* MnSe2O5 (space group C2/c), (001) surface, 7.6 Å film: r2SCAN+rVV10 net moment 0.62 μB per atom
* Cs₂MoOBr₅(100) (space group I4mm), film thickness 15.0 Å: r2SCAN+D3(BJ) net moment 0.11 μB per atom
* Fe₃Co₂Ni(11-20) (space group P3m1), film thickness 6.1 Å: DFT (PBEsol) (remark: not the ground state) net moment 2.00 μB per atom
* Fe2Co3Pt4 (space group C2/m), (001) surface, 7.5 Å film: EV93 net moment 1.52 μB per atom
* IrIn2O6 (space group P42/mnm), (001) surface, 4.9 Å film: r2SCAN meta-GGA net moment 0.32 μB per atom
* HfVSe₄ (space group P2₁/m): HSE06+D3(BJ) (remark: doubtful: the cells may be in different spin or electronic states, so their differences needn't come from the stated change) net moment 0.20 μB per atom
* Rh3Co3Ru2 (space group P2/m): r2SCAN meta-GGA net moment 1.19 μB per atom
* Zr₄CrZn₃(110) (space group P4/mmm), film thickness 6.9 Å: DFT-LDA (remark: doubtful) net moment 0.13 μB per atom
* CrRh₃(0001) (space group P6₃/mmc), film thickness 8.4 Å: DFT (PBEsol) (remark: doubtful) net moment 0.12 μB per atom
* PuOBr (space group P4/nmm): r2SCAN meta-GGA net moment 1.67 μB per atom
* Ba3Hf2MnO9 (space group P-3m1): LDA+U net moment 0.20 μB per atom
* SrFeO₆I(11-20) (space group P312), film thickness 7.8 Å: r2SCAN meta-GGA (remark: not the ground state; doubtful: two programs disagree under PBEsol) net moment 0.41 μB per atom
* Hf₂Fe₃Sn(10-10) (space group P6₃/mmc), film thickness 4.4 Å: MS-B86bl net moment 0.74 μB per atom
* TaRu3, (0001) film, about 9 Å thick, with Co for the outermost Ru: DFT-LDA net moment 0.22 μB per atom
* Ta₅Mn₄Rh(101) (space group P4/mmm), film thickness 11.8 Å: r2SCAN meta-GGA (remark: doubtful: two programs disagree under PBEsol) net moment 0.37 μB per atom
* VTlF₂(11-20) (space group R-3m), film thickness 6.5 Å: DFT (PBEsol) net moment 0.74 μB per atom